DFT results

1. rhombohedral B5PAs4 (space group R3m, no. 160): r²SCAN formation energy from the elements -0.17 eV/atom
2. trigonal ordered Hg0.5Cd0.5Se0.5Te0.5 (space group P3m1, no. 156): GGA-PBEsol formation energy from the elements -0.29 eV/atom